- w-AlN, Sc–N defect pair (Sc_Al–N_i), charge +2, spin 1/2, about Cs symmetry, nucleus: Al with 4 N at 1.86 to 1.92 Å, 3.37 Å from the atom with the most spin, mean of 2 alike: r2SCAN on HSE06 geometries (remark: the isotropic part lacks core polarization) isotropic ²⁷Al hyperfine coupling a 2.77 MHz, axial ²⁷Al hyperfine coupling b (A∥ = a + 2b) 0.36 MHz
- α-Al2O3, C–Zn defect pair (C_Al–Zn_Al), charge -1, spin 1/2, about C1 symmetry, nucleus: Al with 6 O at 1.75 to 2.12 Å, 3.09 Å from the atom with the most spin: DD-PBE0 on HSE06 geometries (remark: the isotropic part lacks core polarization) isotropic ²⁷Al hyperfine coupling a 15.4 MHz, axial ²⁷Al hyperfine coupling b (A∥ = a + 2b) 1.49 MHz